Q: What does GGA-PBEsol give for rhombohedral Bi2Cu4Ca in R-3m, #166?
A: The formation energy per atom is -0.08 eV atom⁻¹.

Q: What does DFT-LDA give for hexagonal Sn2Al3RhZr3 in P-62m, #189?
A: The formation energy per atom is -0.60 eV atom⁻¹.